DFT results

compound, space group, system, theory, remark, result
(001) Co3FeGa2 surface, "P4/mmm, tetragonal", "top layer a half-occupied layer of Co, then Ga, Co and Fe", r2SCAN, -, work function 4.07 eV
ordered zinc-blende As2GaIn, "P-4m2, tetragonal", "Na_i diffusion, q=+1", HSE06, -, migration energy in the (0 0 1) plane 0.81 eV
(0001) Au2Ga2HfSc surface, "P-6m2, hexagonal", "top layer a half-occupied layer of Sc, then Au", r2SCAN, -, specific surface energy 1.37 J m⁻²
Ge2MgO7Sr2 melilite, -, "N-for-O substitution (N_O), site 2c at 0 0.5 0.82", r2SCAN with HSE06 band edges, -, "ZPL energy for electron capture by the 0 charge state 3.08 eV; Franck-Condon shift d_FC for capture of an electron by a center of charge 0 1.15 eV; avg. phonon energy (e⁻ capture at q = 0) 59 meV; lower bound on the Huang–Rhys factor S for electron capture in charge state 0 19.4; classical barrier for nonradiative electron capture in the 0 charge state 0.82 eV; E_em (radiative e⁻ capture, initial charge 0) 1.94 eV"
4H-carborundum, "P63mc, hexagonal", "vacancy-mediated Te diffusion on the Si sublattice, q=+1, unpaired electrons: 1", r2SCAN, -, migration energy in the (0 0 1) plane 5.63 eV; highest transition state energy for dopant hopping 4.63 eV
Cu2CdSi0.375Ge0.625S4, "Pmn21, orthorhombic", random substitutional alloy, r2SCAN, -, ⟨d_NN(Si–S)⟩ 2.15 Å; ⟨d_NN(Ge–S)⟩ 2.24 Å
(001) Bi2O2Se3Sr2 surface, "C2/m, monoclinic", "top layer a half-occupied layer of Se, then Bi", r2SCAN, -, lowest empty surface level below the bottom of the conduction band 0.14 eV; isotropic part of the surface stress tensor (positive for tension) 0.4 N/m
C, Fd-3m, As on C's site next to Be on C's site, HSE06, -, pair binding energy for (As_C–Be_C)[1+] formed from As_C[1+] + Be_C[0] (energy cost of separating the pair) 2.74 eV; pair binding energy for (As_C–Be_C)[0] formed from As_C[1+] + Be_C[1-] (energy cost of separating the pair) 2.20 eV; pair binding energy for (As_C–Be_C)[1-] formed from As_C[1+] + Be_C[2-] (energy cost of separating the pair) 2.33 eV
HfZrO4, P21, -, r2SCAN with HSE06 band edges, only lower bounds, p-type pinning energy E_pin(p) − E_VBM 1.02 eV; E_C − E_F at the n-type dopability limit 0.19 eV
(0001) LaSi10 surface, "P63/mmc, hexagonal", "top layer LaSi10, then LaSi10", r2SCAN, -, isotropic part of the surface stress tensor (positive for tension) 0.5 N/m
half-Heusler PdSbSc, "F-43m, cubic", Te-for-Sb substitution (Te_Sb), r2SCAN with HSE06 band edges, further charges may be stable, donor level (1+/0) above E_v 0.44 eV; donor level (1+/0) below E_c 0.03 eV
Ba4O10Zr3, "I4/mmm, tetragonal", "Cl-for-O substitution (Cl_O), site 4e at 0 0 0.21", r2SCAN with HSE06 band edges, further charges may be stable, donor level (1+/0) above E_v 4.68 eV; donor level (1+/0) below E_c 0.00 eV
(011) scandium thiophosphate surface, "P-1, triclinic", "top layer S, then S and Sc", r2SCAN+rVV10, -, energy of occupied surface states above the valence band maximum 0.23 eV; isotropic part of the surface stress tensor (positive for tension) -0.2 N/m
rhombohedral perovskite lanthanum gallium oxide, -, "O vacancy hopping, ion charge: -2, path: the easiest that leads in all three directions", r2SCAN on a learned potential's paths, -, 3D migration barrier 0.50 eV
(0001) FeS6Ta3 surface, "P6322, hexagonal", "top layer a half-occupied layer of Fe, then 3 S", r2SCAN, -, isotropic part of the surface stress tensor (positive for tension) -0.3 N/m
(110) neodymium tetraboride surface, "P4/mbm, tetragonal", "top layer Nd2B2, then B and, on the other side, top layer B, then 2 B", r2SCAN, -, mean surface energy γ 2.40 J m⁻²; mean tensile surface stress averaged over in-plane directions 0.2 N/m
(001) Ga3Nd5 surface, "I4/mcm, tetragonal", "top layer a half-occupied layer of Ga, then 2 Nd", r2SCAN, -, "shift of the outer Ga atoms toward the vacuum, relative to the slab midplane -0.68 Å"
(110) N4Y3Zr surface, "Cmmm, orthorhombic", "top layer a half-occupied layer of Y, then 2 N", r2SCAN, -, isotropic part of the surface stress tensor (positive for tension) 0.2 N/m
(11-20) CrF6Mo surface, "R-3, rhombohedral", "top layer F, then F and F", r2SCAN+U, -, specific surface energy 1.20 J m⁻²
(0001) La5NiPb3 surface, "P63/mcm, hexagonal", "top layer La2Ni, then La3Pb3", r2SCAN, -, work function 2.51 eV
CsSe3TbZn, "Cmcm, orthorhombic", "Se vacancy defect (Vac_Se), site 8f at 0 0.38 0.56", HSE06, further charges may be stable; 4f levels left out, double donor level (2+/1+) above E_v 1.31 eV; double donor level (2+/1+) below E_c 1.67 eV; donor level (1+/0) above E_v 1.34 eV; donor level (1+/0) below E_c 1.64 eV
Rb4Zr6CCl18, C2/m, "(010) surface, ending in Cl over 2 Cl, from the bulk band edges", r2SCAN+rVV10, -, ionization energy 4.85 eV
rutile tin(IV) oxide, -, Nb-for-Sn substitution neighboring a Ga-for-Sn substitution (Nb_Sn–Ga_Sn), HSE06, shallow levels aren't counted, highest stable charge state 1 e; most negative stable charge state 0 e
GePdSc, "P-62m, hexagonal", Ga in dilute solid solution, r2SCAN, it replaces Ge; with a chemical potential of -1.11 eV for the replaced atom, solution energy E_sol (elemental solute reference) -1.20 eV
(100) L21 CuNi2Sn surface, -, "top layer a half-occupied layer of Ni, then CuSn", r2SCAN, -, "shift of the outer Ni atoms toward the vacuum, relative to the slab midplane -0.39 Å"
pectolite (Ca2HNaO9Si3), -, Na vacancy defect (Vac_Na), r2SCAN with HSE06 band edges, further charges may be stable, emission linewidth at 300 K for electron capture by the 0 charge state 0.79 eV
silver(II) fluorosulfate, "P-1, triclinic", -, HSE06, -, calculated E_g (monolayer) 2.23 eV
(0001) Al2FeZr6 surface, "P-62m, hexagonal", "top layer Zr3Fe, then Zr3Al2", r2SCAN, -, work function 3.16 eV
(111) BaSr5Te6 surface, "C2/m, monoclinic", "top layer Sr2Te2, then BaSrTe2", r2SCAN+rVV10, -, "shift of the outer Te atoms toward the vacuum, relative to the slab midplane 0.08 Å; shift of the outer Sr atoms toward the vacuum, relative to the slab midplane -0.20 Å"
I6In2Zr, "R-3, rhombohedral", -, r2SCAN+rVV10, -, exfoliation energy 12.6 meV Å⁻²; E_exf 79 meV atom⁻¹; ionisation energy of the monolayer 5.69 eV
(110) Be2GeP4Sn surface, "I-4, tetragonal", "top layer P, then BeGe, from the bulk band edges", HSE06, -, ionization energy 5.80 eV
ZrO2, Pca21, "N on O's site, site 4a at 0.13 0.43 0.36, in the growth that favours it most", r2SCAN with HSE06 band edges, further charges may be stable, E_form at the VBM (q = +3) -2.88 eV; E_form at the VBM (q = +2) -1.37 eV; E_form at the VBM (q = +1) 0.41 eV; E_form at the VBM (q = 0) 2.09 eV; E_form at the VBM (q = -1) 4.29 eV